| Compound | Space group | System | Functional | Remark | Result |
|---|---|---|---|---|---|
| t-ZrO₂ (110) slab in vacuum (P42/nmc, 6 cation layers) | - | Miller indices referred to a 3.6 × 3.6 × 5.2 Å cell, 3 H₂O adsorbed per 26 Å² surface cell on each side | r²SCAN on r²SCAN+rVV10 geometries | the same calculation in r2SCAN+rVV10 missed its lab check | surface energy (mean of both faces, relative to the crystal and free H2O at 0 K) -0.57 J m-2; binding energy per adsorbed H₂O relative to the pristine film (negative for favorable binding) -1.348 eV |
| HfO₂(001) (monoclinic, aminated, 3.8 bridging NH₂ + 3.8 bridging OH per nm²) | - | surface N atom (bonded to 2 H and Hf, and to C of the adsorbate; 1.2 Å above the adsorbate-free surface's top heavy atom) beside intact adsorbed acetic acid, coverage 0.95 × 10¹⁴ cm⁻² | PBEsol ΔSCF on r²SCAN+rVV10 geometries | its lab check passed, but had no case like this; the surface is metastable, as it has a lower form; at best metastable, as a reacted form is lower; a bond of the surface opens | binding energy Eb of the nitrogen 1s level with respect to the vacuum level of the surface without adsorbates (calibrated to one measured line) 404.52 eV |
| NH₃ + Sn(OH)₃(OSn(OH)₃) → Sn(OH)₃(NH₂) + Sn(OH)₄ (in water) | - | undissociated species, c = 1 mol/L, pure H2O as implicit solvent only | DLPNO-CCSD(T)/CBS//B3LYP-D4 plus ωB97M-V/SMD solvation | checked against only a few measurements | ΔG of reaction (25 °C) 12.1 kJ/mol |
| hexagonal ruthenium metal | P6₃/mmc | Si randomly substituted for Ru, 12.0 defects per 100 lattice sites | LDA on PBEsol geometries | - | g(EF), electronic density of states per atom at the Fermi level 0.84 states/(eV atom) |
| gas-phase dissociative electron attachment e⁻ + AlMe2 → AlMe + CH3⁻ | - | - | ωB97M-V//ωB97X-D3(BJ) | not checked against measurements | thermochemical threshold Eth(0 K) 1.72 eV |
| gaseous BO | - | name: boron monoxide | binary-encounter-Bethe (BEB) theory on Hartree-Fock orbitals with an ωB97M-V threshold | not checked against measurements | total electron-impact ionization cross section at 200 eV 2.53 Å²; total electron-impact ionization cross section at 500 eV 1.55 Å²; total electron-impact ionization cross section at 1000 eV 0.962 Å² |
| SiO₂(101) (α-cristobalite, single SiOH: 4.9 nm⁻²) | - | O atom (in C2H8AlHfO3; bonded to H, Al and Hf) of the adsorbed product of the step Hf-O-H* + AlMe3 → Hf-O-AlMe2* + CH4 (earlier: HfCl4 binds at O-H and loses Cl as HCl, then H2O replaces the grafted group's Cl with OH, releasing HCl (three times)), coverage 0.61 × 10¹⁴ cm⁻² | r²SCAN ΔSCF on r²SCAN+rVV10 geometries | its lab check passed, but had no case like this; the product may have lower forms | binding energy Eb of the oxygen 1s level with respect to the vacuum level of the surface without adsorbates (calibrated to one measured line) 538.82 eV; ΔEB(O 1s) relative to the substrate line 0.85 eV; O 1s initial-state shift vs. the substrate line 0.63 eV; ΔBE_final(O 1s) vs. substrate peak 0.22 eV |
| H-passivated Si(001)-(2×1) with +3.0% biaxial in-plane strain | - | reaction H* + H* → H2(g) (recombinative desorption; both atoms leave one Si atom) with both atoms from the first of two neighbouring top atoms that aren't dimerised (SiH-H and SiH-H), A = 2.51 nm² per surface cell | ωB97M-V//r²SCAN+rVV10 | not checked against measurements | energy of reaction to the separated products 1.97 eV; ΔEr to the adsorbed product state, prior to desorption 2.04 eV |
| ordinary Si–Si bond in the vicinity of the Si(001)/Si₄O₅N₂ interface | - | 0.1 Å into the amorphous Si4O5N2 from interface 2, total charge +1, reaction: Si-H-Si → Si-Si + H on a nearby anion | HISS | one path at one site in one model; an end point may not be fully relaxed; more than one step, with one saddle converged; the products have a lower arrangement; not checked against measurements | reverse energy barrier 1.18 eV |
| gaseous Cu(C9H27Si4)(C5H8N2) (C9H27Si4 has SMILES C[Si](C)(C)[Si-]([Si](C)(C)C)[Si](C)(C)C, C5H8N2 has SMILES Cn1[c-][n+](C)cc1) | - | from the crystal with space group C2/c, 4 formula units per primitive cell | rev-vdW-DF2 | - | magnitude of the molecular dipole 9.76 D; average Cu–C bond length 1.911 Å; average Cu–Si bond length 2.260 Å |
| 5-layer WSe₂ slab with the stacking sequence AbA BcB AbA BaB AcA | - | stacking listed bottom to top, anions in uppercase | rev-vdW-DF2 | not checked against measurements | interlayer distance between the facing atomic planes of layers 1 and 2 from the bottom 3.185 Å; interlayer distance between the facing atomic planes of layers 2 and 3 from the bottom 3.186 Å; interlayer distance between the facing atomic planes of layers 3 and 4 from the bottom 3.179 Å; interlayer distance between the facing atomic planes of layers 4 and 5 from the bottom 3.186 Å |
| Ir(111) surface reaction step Ir(CO)₃(s) + AlH₃Cl(s) → IrH(CO)₃(s) + AlH₂Cl(s), with (s) denoting an adsorbed surface species | - | - | rev-vdW-DF2 | this method puts whole depositions too far uphill; a bond is so stretched that an adsorbate may be little more than its pieces | reaction energy at infinite separation of the adsorbed species 0.18 eV |
| fluorosilicate glass (SiOF) with 7% F (modelled as Si36F8O68) | - | reaction Si-F + HCl → Si-Cl + HF of one molecule with one Si-F bond, at one 1.58 Å bond picked as typical, with the attacked Si bonded to F at 1.58, O at 1.60, O at 1.60 and O at 1.62 Å, and the leaving F to 1 Si, at the transition state | r²SCAN+rVV10 | the glass is a bond-switching model | imaginary frequency (rest of the glass fixed) 282 1/cm; Si···F separation of the attacked centre and the leaving atom 1.89 Å; distance of the molecule's chlorine atom from the attacked silicon atom 2.35 Å; d(Cl_molecule–H_transferred) 1.61 Å; distance between the leaving F and the transferred H 1.10 Å |
| bare (110) face of tungsten | - | bis(diethylamino)silane adsorbed, A = 1.13 nm² per cell | r²SCAN+rVV10 | crowded by its periodic images | Δμ per cell on adsorption (positive for positive end outward) 0.85 e Å; work function change upon adsorption -1.36 eV; ZPE correction to the adsorption energy -0.02 eV; entropy change on adsorption (harmonic approximation, 250 °C, 1 bar) -244 J/(mol K) |
| Zr2Si | I4/mcm | (101) top surface, current along [11-1], single crystal with fully diffuse surfaces | r²SCAN + a Boltzmann size-effect model | not checked against measurements; its bulk resistivity comes from a calculation that missed its lab check | resistivity of a 5 nm wide square wire at 295 K 81.4 μΩ-cm; resistivity of a 10 nm wide square wire at 295 K 53.6 μΩ-cm; resistivity of a 20 nm wide square wire at 295 K 39.6 μΩ-cm |
| aqueous conversion of [Zn(N2H4)(H2O)5]²⁺ (octahedral, singlet, ligand bound by 1 amine N) to [Zn(N2H4)(H2O)4]²⁺ (trigonal bipyramidal, singlet, ligand bound by 1 amine N) | - | balanced by liquid water; ligand, in any protonation state: hydrazine | r²SCAN-D4/SMD//B3LYP-D4 with no outer waters | not checked against measurements | change in standard Gibbs free energy at 25 °C 10.7 kJ/mol |
| polar orthorhombic (Pca21) ZrO2 with La on 3.12% of the cation sites, Gd on 3.12% of the cation sites and compensating vacancies on 1.56% of the O sites | - | stress-free, one quasi-random Zr30LaGdO63 cell | HSE06 on r²SCAN+rVV10 geometries | not checked against measurements; 4f levels left out | calculated band gap (counting any defect levels) 4.86 eV |
| amorphous indium gallium oxide with an atomic In:Ga ratio of 3:1 | - | In atom (neighbours O at 2.02, 2.10, 2.16, 2.21 and 2.28 Å; nearest metal In at 2.97 Å; 4.62 Å from the defect) at an O vacancy (charge +1; the missing O was bonded to 2 In and 1 Ga; nearest metals Ga at 1.8 Å, In at 2.5 Å, In at 2.6 Å, Ga at 2.9 Å and In at 3.6 Å) | HSE06 on r²SCAN geometries | a learned potential made the glass; it may ionize in a larger cell; this form is never the stable one in HSE06 | l = 0 component of the spin population in the atom's PAW augmentation sphere 0.003 electrons; p-projected spin density integrated over the atomic PAW sphere 0.001 electrons; d component of the site-projected spin magnetisation (PAW sphere) 0.000 electrons |
| bixbyite indium sesquioxide | Ia3̄ | Sc_{In} center, 6-fold O-coordinated In site, mean distance 2.19 Å, total magnetic moment 1 μB for q = +1 and 0 μB for q = 0 | DD-r²SCAN | such values missed their lab check | ħΩ (charge +1, +1/0 configuration coordinate) 27 meV; E_rel (q = 0, from the q = +1 geometry) 1.31 eV; Huang–Rhys factor on the q = 0 potential energy surface, starting from the q = +1 structure 35; ħΩ (charge 0, +1/0 configuration coordinate) 35 meV; free-to-bound emission linewidth at 0 K (electron capture in charge state +1) 0.53 eV |
| amorphous gallium zinc oxide with an atomic Ga:Zn ratio of 5:1 | - | Zn atom (bonded to 4 O; 2.38 Å from the defect) at an O vacancy (charge +2; the missing O was bonded to 2 Ga and 1 Zn; nearest metals Ga at 2.0 Å, Zn at 2.4 Å, Ga at 2.9 Å, Ga at 3.0 Å and Ga at 3.1 Å) | LAK on r²SCAN geometries | such values missed their lab check; a learned potential made the glass; includes a lasting rearrangement of the glass | C_Q (e²qQ/h) of ⁶⁷Zn 33.4 MHz |
| amorphous indium gallium zinc oxide with an atomic ratio of In:Ga:Zn = 1:2:1 | - | hydroxyl's O at an O vacancy holding two H (charge +2) | LAK ΔSCF on r²SCAN geometries | a learned potential made the glass; some sites include a lasting rearrangement of the glass | 1-standard-deviation spread of the O 1s XPS chemical shift over 4 sites 0.53 eV |
| cubic cobalt monosilicide | P2₁3 | freestanding 0.44-nm-thick (100)-oriented thin film, thickness 8 atomic layers, two mixed Co/Si surfaces, each cut 1.32 Å above the underlying Co/Si layer | DFT-r2SCAN | magnetic here, unlike the bulk, perhaps spuriously; functionals differ widely on its moments | maximum atomic magnetic moment 1.32 Bohr magnetons; lowest site magnetic moment (largest moment taken as positive) -0.03 Bohr magnetons; Σμ_i over all atoms in the 8-atom cell 3.84 Bohr magnetons |
| aqueous equilibrium [Fe(CN)5(H2O)]²⁻ + CN⁻ ⇌ [Fe(CN)6]³⁻ + H2O | - | ligand, in any protonation state: cyanide | PBE0-D3(BJ)/SMD//B3LYP-D4 with no outer waters | the same calculation in ωB97M-V/SMD missed its lab check; the method's mean absolute error on like measurements is 8.8 log units; a species' energy may be somewhat high, as it was relaxed in another filling of its open shell | log10 of the association constant at 25 °C 14.3 |
| the gas-phase reaction Ni(C2Me2)(CO)3 → Ni(CO)3 + butyne | - | C2Me2: 2-butyne, butyne: 2-butyne | a collision-limit estimate on ωB97M(2)//PBE0-D3(BJ) | not checked against measurements | log₁₀ of the upper-bound high-pressure-limit rate coefficient in s⁻¹ at 200 °C 6.4; log₁₀ of the upper-bound high-pressure-limit rate coefficient in s⁻¹ at 300 °C 8.4; log₁₀ of the upper-bound high-pressure-limit rate coefficient in s⁻¹ at 400 °C 9.7 |